Calculated properties

slab model of the monoclinic HfO2 (-111) surface (P21/c, free-standing, 6 cation layers), with 2 H2O taken up on each face, doped with 1 La for Hf and 1 interstitial H per 44 Å² cell, dopants in the second cation layer by LDA on r²SCAN+rVV10 geometries (remark: not checked against measurements; sensitive to the arrangement of H) => change on doping in the vacuum-level step (face near the dopants minus far face) -0.25 eV